{"formula": "wurtzite GaN", "sg": "P63mc", "case": "Li on Ga's site next to Sc on Ga's site, charge -1, spin 1/2, about C1 symmetry, nucleus: Sc with 4 N at 1.99 to 2.11 Å, part of the defect, 4.65 Å from the atom with the most spin", "xc": "HSE06", "remark": "transition-metal guests' couplings missed their lab check", "principal ⁴⁵Sc hyperfine value (smallest in size) [MHz]": -0.17, "principal ⁴⁵Sc hyperfine value (middle in size) [MHz]": 0.32, "principal ⁴⁵Sc hyperfine value (largest in size) [MHz]": 1.95, "core-polarization part of the isotropic ⁴⁵Sc hyperfine coupling [MHz]": -0.21}